clean Si(100)-p(2×2) with buckled dimers, surface Si atom (bonded to 3 Si, and to Mo of the adsorbate; 0.3 Å below the adsorbate-free surface's top heavy atom) beside reacted MoOCl4 (split into Cl2MoO (on Si) and 2 × Cl (on Si)), coverage 0.85 per nm²
functional: r2SCAN on r2SCAN+rVV10 geometries
remark: other products may be lower
Bader charge of Si (ground state): 0.17 e
Bader charge of Si (with the core hole, counting its charge): -1.02 e

4H-CSi (space group P63mc), interstitial fluorine atom, 4H polytype, charge -1, atom: Si with 1 F at 1.87 Å and 4 C at 1.91 to 1.94 Å, 1.9 Å from the defect
functional: r2SCAN
Bader charge of Si (ground state): 2.75 e
change in the Bader charge of Si (from the perfect crystal): 0.02 e